First-principles data

Ti-Mo compound Ti₄Mo₃, (10-11)-oriented film, slab thickness ca. 11 Å, Miller indices {433} referred to the underlying cubic lattice by r2SCAN → DOS within ~0.2 eV of E_F 1.407 states/eV per atom
La-Pd-Au-Sn compound LaPdAuSn₂ in P4/nmm, No. 129, (100) surface, 6.9-Å-thick slab by r2SCAN → DOS within ~0.2 eV of E_F 0.725 states/eV per atom
Hf-Mn-Ir compound HfMnIr₂ in Fm-3m, No. 225, (110) surface, 4.4-Å-thick slab by v2-sregTM → DOS within ~0.2 eV of E_F 0.744 states/eV per atom, spin polarization near E_F 22.35 %, largest on-site spin moment 3.853 μ_B
Ta3Al2 in P4/mbm, (100) surface, 17.3 Å film by MGGAC → DOS within ~0.2 eV of E_F 0.449 states/eV per atom
hafnium zirconium carbide HfZrC in P3m1, No. 156, (11-20) surface, 6.5-Å-thick slab by r2SCAN+SOC → DOS within ~0.2 eV of E_F 0.956 states/eV per atom
Mg-Au-Bi compound MgAu₂Bi in P4/mmm, No. 123 by PBEsol+D3 → DOS within ~0.2 eV of E_F 0.321 states/eV per atom, mean magnitude of the group velocity on the Fermi surface 9.308 10⁵ m/s
beta′-TiCu₄ (100), 5.8-Å-thick slab by r2SCAN → DOS within ~0.2 eV of E_F 0.814 states/eV per atom
Ru-Co-Ni-Al compound Ru₂CoNiAl₄ in I4/mmm, No. 139, (100) surface, 10.4-Å-thick slab by HSE06 → DOS within ~0.2 eV of E_F 0.356 states/eV per atom
aluminum silicide Al₈Si in I4/mmm, No. 139, (101) surface, 14.4-Å-thick slab by LDA (remark: doubtful) → DOS within ~0.2 eV of E_F 0.469 states/eV per atom
Hf-Nb-Ga compound HfNb₂Ga₂ in P4/mbm, No. 127, (100) surface, 17.5-Å-thick slab by HSE06 → DOS within ~0.2 eV of E_F 0.621 states/eV per atom
Co-Pd-Ni compound Co₃PdNi₂ in P4/mmm, No. 123 by HSE06 → DOS within ~0.2 eV of E_F 0.511 states/eV per atom, spin polarization near E_F -57.44 %, largest on-site spin moment 2.210 μ_B
lanthanum nickel silicide La₂Ni₃Si₂, (001)-oriented film, around 12 Å in thickness, indices relative to the ordered structure's axes by PBEsol → DOS within ~0.2 eV of E_F 0.698 states/eV per atom
gold chromium telluride AuCrTe₂ in R-3m, No. 166, (10-10) surface, 6.8-Å-thick slab by optPBE-vdW → DOS within ~0.2 eV of E_F 0.423 states/eV per atom, spin polarization near E_F 52.85 %, largest on-site spin moment 3.512 μ_B
V8Al in I4/mmm, (110) surface, 6.3 Å film by PBEsol → DOS within ~0.2 eV of E_F 1.849 states/eV per atom
Ag₂BrCl₃ in Pm, No. 6 by rVV10 → DOS within ~0.2 eV of E_F 0.759 states/eV per atom, Hill-averaged shear modulus G_H 8.12 GPa, E_VRH 22.03 GPa, ν_H 0.356
La-Y-Zn-In compound LaYZn₂In₂ in P-3m1, No. 164, (11-20) surface, 4.6-Å-thick slab by r2SCAN+rVV10+SOC → DOS within ~0.2 eV of E_F 0.841 states/eV per atom